First-principles data

Fr₂KLaCl₆ (space group Fm3̄m)
functional: DFT (r2SCAN)
Eg (r2SCAN, no SOC): 5.54 eV

Mn2Ga (space group Pnma)
functional: DFT (r2SCAN)
mean net atomic charge of Mn from Bader analysis: 0.27 e
mean net atomic charge of Ga from Bader analysis: -0.55 e

HfZr₂Rh₂PdAl₃ (space group Amm2)
functional: DFT (r2SCAN)
imaginary part of the interband dielectric function at 3 eV: 15
imaginary part of the interband dielectric function at 5 eV: 10

Li₄Rh₂TlIn (space group P4̄m2)
functional: DFT (r2SCAN)
electronic DOS at the Fermi energy: 0.34 per eV per atom

MgCrAs₂O₇ (space group P2₁/c)
functional: hybrid DFT (HSE06)
theoretical E_gap: 2.8 eV

LiGeTaO5 (space group P21/c)
functional: DFT (r2SCAN)
Ge–O nearest-neighbor distance: 1.74 angstrom
Ta–O nearest-neighbor distance: 1.90 angstrom
Li–O nearest-neighbor distance: 1.96 angstrom

Bi₁₄O₂₀(SeO₄) (space group P1)
functional: r2SCAN+SOC
SOC-induced valence-band spin splitting: 49 meV
conduction band spin-splitting energy: 3 meV
conduction-band spin-splitting coefficient α: 0.12 eV Å

RhPt₃Zn (space group Cmcm)
functional: DFT (r2SCAN)
electronic DOS at the Fermi energy: 0.84 per eV per atom